Calculated properties

r²SCAN on HSE06 geometries predicts that a missing Ga atom in gallium arsenide (charge 0, spin 3/2, about C3v symmetry, nucleus: Ga with 4 As at 2.45 to 2.46 Å, 6.19 Å from the atom with the most spin, mean of 3 alike) has an integrated spin magnetization in the atom's Voronoi volume of 0.011 electrons.
r²SCAN on HSE06 geometries gives a pair made of a P atom occupying a Ge lattice site and a missing Si atom in zinc-blende SiGe (an ordered alloy, charge -1, spin 1, about C3v symmetry, nucleus: Si with 4 Ge at 2.40 to 2.43 Å, 2.43 Å from the atom with the most spin, mean of 6 alike) (remark: the ground state is unsure) an integrated spin magnetization in the atom's Voronoi volume of 0.060 electrons.
r²SCAN on HSE06 geometries gives C on B's site in h-BN (space group P63/mmc) (at the measured lattice, charge 0, spin 1/2, about C3v symmetry, nucleus: C with 3 N at 1.41 Å, part of the defect and with the most spin) an integrated spin magnetization in the atom's Voronoi volume of 0.566 electrons.
r²SCAN on HSE06 geometries gives a Hf atom occupying an Al lattice site in α-alumina (charge 0, spin 1/2, about C3 symmetry, nucleus: Hf with 6 O at 2.02 to 2.17 Å, part of the defect and with the most spin) an integrated spin magnetization in the atom's Voronoi volume of 0.606 electrons.
hybrid DFT (HSE06) predicts that a F atom occupying an O lattice site in rutile titanium dioxide (charge 0, spin 1/2, about Cs symmetry, nucleus: Ti with 6 O at 1.92 to 2.00 Å, 3.5 Å from the atom with the most spin) has an integrated spin magnetization in the atom's Voronoi volume of 0.019 electrons, a site-projected net spin of s character (PAW sphere) of 0.001 electrons, a local p-channel spin population (PAW-sphere projection) of 0.001 electrons and a d contribution to the site's PAW-sphere spin magnetisation of 0.019 electrons.
r²SCAN on HSE06 geometries gives interstitial Zr in diamond cubic Si (space group Fd-3m) (charge +2, spin 1, about C3v symmetry, nucleus: Zr with 10 Si at 2.52 to 2.85 Å, part of the defect and with the most spin) an integrated spin magnetization in the atom's Voronoi volume of 0.616 electrons.
PBEsol on HSE06 geometries gives a missing Zr atom in HZO (space group Pc) (polar orthorhombic phase, Hf and Zr in alternate (001) planes, charge -3, spin 1/2, about C1 symmetry, nucleus: Hf with 7 O at 2.01 to 2.28 Å, 2.12 Å from the atom with the most spin) (remark: this charge is never the stable one) an integrated spin magnetization in the atom's Voronoi volume of -0.007 electrons.
DD-PBE0 on HSE06 geometries predicts that a pair made of a missing N atom and the H interstitial in beta-silicon nitride (charge -3, spin 1/2, on the N site with 3 Si at a mean 1.74 Å, about Cs symmetry, nucleus: Si with 4 N at 1.71 to 1.75 Å, 5.01 Å from the atom with the most spin, mean of 2 alike) has an integrated spin magnetization in the atom's Voronoi volume of 0.015 electrons.
r²SCAN on HSE06 geometries predicts that a pair made of an O atom occupying a C lattice site and a missing C atom in 4H-silicon carbide (space group P6<sub>3</sub>mc) (4H polytype, charge +1, spin 1/2, on the hexagonal site of C and the quasi-cubic site of C, about Cs symmetry, nucleus: C with 4 Si at 1.86 to 1.90 Å, 1.89 Å from the atom with the most spin, mean of 2 alike) has an integrated spin magnetization in the atom's Voronoi volume of 0.017 electrons.
PBEsol on HSE06 geometries gives a pair made of a N atom occupying an O lattice site and the F interstitial in cubic indium oxide (charge -1, spin 1/2, about C1 symmetry, nucleus: In with 5 O at 2.14 to 2.29 Å and 1 N at 2.18 Å, 2.18 Å from the atom with the most spin) (remark: a lower, rearranged state exists) an integrated spin magnetization in the atom's Voronoi volume of -0.005 electrons.
hybrid DFT (HSE06) gives Ti on Si's site in Si2N2O (space group Cmc21) (charge -1, spin 1/2, about C1 symmetry, nucleus: Ti with 1 O at 1.84 Å and 3 N at 1.95 to 1.97 Å, part of the defect and with the most spin) an integrated spin magnetization in the atom's Voronoi volume of 0.875 electrons, a site-projected net spin of s character (PAW sphere) of 0.007 electrons, a local p-channel spin population (PAW-sphere projection) of 0.008 electrons and a d contribution to the site's PAW-sphere spin magnetisation of 0.839 electrons.
r²SCAN on HSE06 geometries predicts that a pair made of a Sn atom occupying a Si lattice site and the F interstitial in alpha-quartz silica (charge 0, spin 1/2, about C1 symmetry, nucleus: Si with 4 O at 1.60 to 1.62 Å, 3.81 Å from the atom with the most spin) (remark: HSE06, which gave the structure, may spread the hole too far) has an integrated spin magnetization in the atom's Voronoi volume of 0.000 electrons.
PBEsol on HSE06 geometries predicts that the Fe interstitial in monoclinic hafnium oxide (charge +3, spin 3/2, about Ci symmetry, nucleus: Hf with 7 O at 2.03 to 2.23 Å, 3.01 Å from the atom with the most spin, mean of 2 alike) has an integrated spin magnetization in the atom's Voronoi volume of 0.002 electrons.
DD-PBE0 on HSE06 geometries predicts that a pair made of a Cl atom occupying an O lattice site and a missing O atom in m-zirconia (charge -2, spin 1/2, on the O site with 4 Zr at a mean 2.21 Å and the O site with 3 Zr at a mean 2.09 Å, about C1 symmetry, nucleus: Zr with 6 O at 2.06 to 2.26 Å, 3.47 Å from the atom with the most spin) has an integrated spin magnetization in the atom's Voronoi volume of 0.106 electrons.
PBEsol on HSE06 geometries predicts that a vacancy of P in zinc-blende GaP (space group F-43m) (charge +2, spin 1/2, about C3v symmetry, nucleus: Ga with 3 P at 2.31 Å, 4.32 Å from the atom with the most spin) (remark: this charge is never the stable one) has an integrated spin magnetization in the atom's Voronoi volume of 0.135 electrons.
r²SCAN on HSE06 geometries gives a missing La atom in hexagonal lanthanum oxide (charge -2, spin 1/2, about Cs symmetry, nucleus: La with 7 O at 2.29 to 2.93 Å, 4.86 Å from the atom with the most spin) (remark: this charge is never the stable one; the state is in doubt) an integrated spin magnetization in the atom's Voronoi volume of 0.012 electrons.